Formula	Symmetry	System	Method	Remark	Result
SiH3CH3(ads) → SiH2CH3(ads) + H(ads) on CoSi2(111) (Si termination, Co precoverage 5.4 nm⁻²)	-	surface cell area 1.12 nm²	rev-vdW-DF2	this method missed its lab check on clean surfaces' barriers; the saddle has no imaginary mode on a rigid slab; it binds differently on the clean surface	E_TS(covered) − E_TS(clean), both relative to the gas phase -1.94 eV
gaseous Cr(CO)4(CNMe)⁻	-	doublet, anion of: tetracarbonyl(methyl isocyanide)chromium	ωB97X-D3(BJ)	-	smallest chromium–carbon internuclear separation (central atom to ligand) 1.811 angstrom; maximum centre-to-ligand Cr–C distance 1.895 angstrom; smallest carbon–chromium–carbon angle 88 °; largest ∠C–Cr–C 173 °
ferroelectric Pca2_1 ZrO2(001) film sandwiched between Mo(110) electrodes under short-circuit conditions	-	8 cation planes, bcc Mo electrodes strained to the film, abrupt interfaces, single domain, P relative to cubic fluorite, top interface with 1/2 O removed and 1/2 F added per outermost cation, P pointing toward the top interface	TASK on r²SCAN+rVV10 geometries	not checked against measurements	n-type Schottky barrier shift at the top interface with respect to the stoichiometric case 0.27 eV
NH3 on Ru(10-15) precovered with 1.8 ethylbenzene molecules per nm²	-	1.69 nm² cell, PhEt: ethylbenzene	rev-vdW-DF2	-	nearest surface Ru distance from adsorbate N 2.21 angstrom; internal N-H bond length of the adsorbate 1.02 angstrom
amorphous Ga-Zn oxide (Ga:Zn = 1:5)	-	O atom (of a hydroxyl; neighbours Ga at 1.90 Å (which has 4 O), Zn at 2.19 Å (4 O), Zn at 2.41 Å (4 O); H at 0.991 Å; 0.99 Å from the defect) at interstitial H (charge +1; as a hydroxyl; nearest metals Zn at 2.4 Å, Ga at 2.5 Å, Zn at 2.6 Å, Zn at 2.6 Å and Zn at 2.8 Å)	LAK ΔSCF on r²SCAN geometries	a learned potential made the glass; includes a lasting rearrangement of the glass; without the cell's charged background, about 0.2 eV higher per unit of positive charge	ΔE_B(O 1s) with respect to the pristine-film O average 1.93 eV
reaction H2* → 2 H* on Al-terminated γ-TiAl(110) precovered with 10.2 CH3 per nm²	-	surface cell area 1.37 nm²	r²SCAN+rVV10//rev-vdW-DF2	the same calculation in rev-vdW-DF2 missed its lab check on clean surfaces' barriers; the surface itself rearranges; the layer rearranges into a lower form than its reference; the layer has a lower arrangement that the search missed; counts from the reactant's rearranged layer; may include a further rebuilding of the surface; the slab's lower magnetic state isn't used	energy barrier for the surface reaction from the adsorbed initial state 1.21 eV; E_TS − E(separately adsorbed products) 2.89 eV
β-phase Si3N4(0001) with mixed surface termination, 6.0 NH2 plus 6.0 NH per nm²	-	etch step (*N)2(*NH)Si(NH2) + HCl(g) + H2O(g) → (*N)2(*NH)SiCl + H2O(g) + NH3(g) (HCl replacing NH2, with H2O as the proton's relay), 1.50 nm² surface cell	ωB97M-V//r²SCAN+rVV10	r2SCAN+rVV10 missed its lab check on barriers; a higher saddle may lie on the way; the saddle covers only a later part of the step; the saddle covers only part of the step	E_a,rev (from the adsorbed products) 1.58 eV
nitrided Si(001)/SiO2 stack	-	added O atom (bonded to 1 H at 0.96 Å and 1 Si at 1.64 Å with an angle of 125°; 0.2 Å into the amorphous SiO2 from the interface) at a Si dangling bond (backed by three Si) with added OH (charge 0; 0.1 Å into the Si from the interface) in a stack	PBEsol ΔSCF on HSE06 geometries	atoms' shifts narrowly missed their lab check; one small model of the interface	ΔBE(O 1s) vs. the interior mean of defect-free amorphous SiO2 -1.13 eV; O 1s ΔBE (initial-state part, ref. mean BE inside a-SiO2 without the defect) -0.39 eV; final-state contribution to the O 1s core-level shift relative to the mean line inside defect-free amorphous SiO2 -0.74 eV
unsupported 8-cation-layer HfO2 (101) slab cleaved from the centrosymmetric orthorhombic Pbcn phase	-	indices based on a 4.9 × 5.7 × 5.2 Å unit cell, bare surfaces	r²SCAN on r²SCAN+rVV10 geometries	not checked against measurements; it may have no barrier to the lower form; only metastable	surface energy (mean of both faces) 1.73 J/m2; ΔE_tot w.r.t. the bulk P21/c phase 642.7 meV per cation; abs. face-to-face vacuum-level offset 0.00 eV
4H-SiC	-	nearest-neighbor Cl_C–Si_C pair, 4H polytype, charge +3, on the C site with 4 Si at 1.89 Å, atom: C with 4 Si at 1.82 to 1.91 Å, 3.2 Å from the defect	HSE06 ΔSCF on r²SCAN geometries	such values missed their lab check	C 1s core-level shift relative to the same site in the perfect crystal 1.40 eV; C 1s binding energy minus its site-averaged value in the defect-free lattice 1.38 eV
argon at the Σ9 (221)[1-10] symmetric tilt grain boundary in bcc molybdenum	-	one impurity atom per 0.89 nm²	r²SCAN	this method missed its lab check	solute binding energy at the most stable site relative to a substitutional site in bulk Mo, negative if bound -2.85 eV
[Ni(C6H18N4)(H2O)2]2+ in water	-	octahedral, triplet, ligand bound by 4 amine N; ligand, in any protonation state: triethylenetetramine	B3LYP-D4/C-PCM with no outer waters	-	highest vibrational wavenumber in the harmonic approximation 3828 cm-1
trigonal W2C	No. 162	Pt_W	r²SCAN	-	net Bader charge of platinum -0.45 e; magnetic moment on the Pt atom 0 Bohr magnetons; relaxation volume 2.0 Å3; closest Pt-C contact 2.12 angstrom; closest Pt-W contact 2.75 angstrom
gaseous ClF4	-	name: chlorine tetrafluoride	binary-encounter-Bethe (BEB) theory on Hartree-Fock orbitals with an ωB97M-V threshold	this method missed its lab check	peak electron-impact TICS 6.41 Å²
gaseous FeH2	-	name: iron dihydride	r²SCAN-D4//ωB97X-D3(BJ)	-	adiabatic EA 1.26 eV
InGaZnO4 (amorphous, surface OH: 6.9 nm⁻²)	-	band of the bend of OH bonded to Ga (the higher in wavenumber of 2 such; one mode per cell) at the reacting site before the step O-H* + TiCl4 → O-TiCl3* + HCl, cell area 1.2 nm²	r²SCAN+rVV10	such values missed their lab check in r2SCAN+rVV10; one small patch, and a learned potential made the glass	harmonic frequency ω 987 cm-1; harmonic frequency with H replaced by D 732 cm-1